First-principles data

K2CeAu2Se4 (C2/m) / r2SCAN+rVV10 / calculated Eg^dir (with SOC) 0.20 eV
FrAgHfTe3 (P21/m) / r2SCAN+rVV10 / distance between the nearest silver and tellurium atoms 2.79 Å / distance between the nearest hafnium and tellurium atoms 2.81 Å / distance between the nearest francium and tellurium atoms 3.81 Å